Within HSE06, GeIrNi$_3$Si [P$\bar{6}$m2] (remark: doubtful: it includes the strain energy of another functional's geometry) is found to have a heat of formation of -0.34 eV atom⁻¹.
Within r²SCAN, TiC [P63/mmc] is found to have a computed band gap E$_g$ of 0.00 eV.
Nb4W5 [C2/m] was studied in SOGGA11, where its computed band gap E$_g$ equals 0.00 eV.
Al$_3$Ca$_3$Ge$_2$NbO$_{14}$ [P321] was studied in r²SCAN, where its arithmetic mean of the Voigt and Reuss shear moduli equals 45.87 GPa, its E$_{VRH}$ equals 120.9 GPa, its c$_{11}$ equals 151.9 GPa, its c$_{12}$ equals 78.83 GPa and its c$_{13}$ equals 79.04 GPa.
Within PBEsol, monoclinic barium bismuth oxide [C2/m] (+1.5% uniaxial strain parallel to [001]) (remark: doubtful: the gap is so narrow that the bands may be crossed or inverted) is found to have a computed band gap E$_g$ of 0.04 eV.
Ir$_5$Ni [Cmmm] (biaxially strained by +1% in the (001) plane) was studied in LDA, where its average DOS within approximately ±0.2 eV of the Fermi level equals 1.291 states/eV per atom.
SSeSnZn [P3m1] (biaxially strained by +1% in the (0001) plane) was studied in GW (G₀W₀@PBEsol), where its computed min. direct gap equals 1.462 eV.
Within HSE06@PBE, Al$_5$GaP$_6$ [P31m] (-0.5% uniaxial strain parallel to [11$\bar{2}$0]) is found to have a computed band gap E$_g$ of 2.44 eV.
In experiments on Cu6Sn5 (C2/c), the formation enthalpy is -77.4 kJ/mol (η', 298 K). Cu6Sn5 [C2/c] was studied in PBEsol, where its heat of formation equals -0.05 eV atom⁻¹.
Within HSE06, CGaSc$_2$Y [P4/mmm] is found to have an average DOS within approximately ±0.2 eV of the Fermi level of 0.092 states/eV per atom, an arithmetic mean of the Voigt and Reuss shear moduli of 86.67 GPa, an E$_{VRH}$ of 201.6 GPa, a c$_{11}$ of 226.2 GPa, a c$_{12}$ of 48.74 GPa and a c$_{13}$ of 29.16 GPa.
Within r²SCAN, TlSe-type InGaSe2 [I4/mcm] (+1.2% biaxial strain in the (001) plane) is found to have a volume per atom of 26.6 Å³/atom.
Al$_3$Ge$_2$Lu$_3$Ni [P$\bar{6}$2m] (using the Y$_3$NiAl$_3$Ge$_2$ cell parameters) was studied in PBEsol+DMFT, where its maximum long-time d-shell magnetic moment in the paramagnetic phase equals 0.070 μB, its instantaneous d-shell moment (maximum over sites) equals 1.003 μB and its effective mass enhancement equals 1.062.